r2SCAN+U gives cobalt oxyfluoride (No. 31) a largest atom-resolved magnetic moment of 2.82 Bohr magnetons and a spontaneous magnetization of 0.00 T. r2SCAN+U predicts that perovskite GdTiO$_{3}$ has a V/N of 11.9 Å3/atom. the RPA on formation and cohesion (on r2SCAN's orbitals) gives Ca2Ta2O7 (Fd-3m) an atomisation energy per atom within the random phase approximation (RPA) of 6.57 eV/atom and a RPA energy of formation ΔE$_{f}$ of -3.26 eV/atom. r2SCAN predicts that the (100) surface plane of C1 Ti1 Zr1 (No. 12) has an E$_{vac}$ − E$_{F}$ of 4.45 eV.